Computed values

4H-SiC (P63mc), Sc on Si's site next to vanadium (V, which isn't a vacancy) on Si's site, 4H polytype, charge +1, spin 1/2, on the quasi-cubic site of Si and the quasi-cubic site of Si, about C1 symmetry, nucleus: C with 4 Si at 1.88 to 1.90 Å, 2.81 Å from the atom with the most spin, the lower in isotropic coupling's size of 2 such by PBEsol on HSE06 geometries -> ¹³C Fermi contact term a 6.64 MHz, b(¹³C) (where A∥ = a + 2b) 6.12 MHz, site spin magnetisation (Voronoi-cell integration) 0.057 electrons
diamond (C), O(C)–Mg(C) complex, charge +2, spin 1, about C3v symmetry, nucleus: C with 4 C at 1.53 to 1.54 Å, 3.71 Å from the atom with the most spin, mean of 6 alike by r2SCAN on HSE06 geometries (remark: in a test radical the isotropic part was over 25% off the all-electron value) -> ¹³C Fermi contact term a 2.72 MHz, b(¹³C) (where A∥ = a + 2b) 0.93 MHz